According to hybrid DFT (HSE06), interstitial H next to interstitial O in monoclinic HfO2 (P21/c) (net spin 1 μB at charge -2 and 0 μB at charge -3, in a metastable form at charge -3) (remark: one charge is never the lowest (negative U); the pair isn't bound at some charges; the carrier moves to other atoms on the way, and a lower barrier may exist; one vibration describes it poorly; the host also self-traps holes; such barriers missed their lab check, and real ones can be far lower) has a classical hole-capture energy barrier from the crossing of the configuration-coordinate curves, initial charge -3 of 0.50 eV.
At the HISS level, a pair made of substitutional sulfur and substitutional tellurium in diamond cubic Si (No. 227) (net spin 1 μB at charge +1 and 0 μB at charge 0) (remark: depends on the cell's size; from an extrapolated curve; such barriers missed their lab check, and real ones can be far lower) shows a ΔEb for electron capture, q = +1 (classical, from potential energy curves along the configuration coordinate) of 0.16 eV.
At the HISS level, O on C's site next to a vacancy of C in 4H-SiC (P63mc) (on the hexagonal site of C and the quasi-cubic site of C, net spin 0 μB at charge 0 and 1 μB at charge -1, in a metastable form at charge 0) (remark: such barriers missed their lab check, and real ones can be far lower) shows a ΔEb for electron capture, q = 0 (classical, from potential energy curves along the configuration coordinate) of 0.01 eV and a Marcus barrier for electron capture in charge state 0 of 0.01 eV.
At the HISS level, S on O's site next to a vacancy of O in beta-Ga2O3 (C2/m) (on the O site with 3 Ga neighbours at a mean 1.91 Å and the O site with 4 Ga neighbours at a mean 2.01 Å, net spin 0 μB at charge +2 and 1 μB at charge +1, in a metastable form at charge +1) (remark: one charge is never the lowest (negative U); from an extrapolated curve; such barriers missed their lab check, and real ones can be far lower) shows a ΔEb for electron capture, q = +2 (classical, from potential energy curves along the configuration coordinate) of 0.06 eV and a Marcus barrier for electron capture in charge state +2 of 0.09 eV.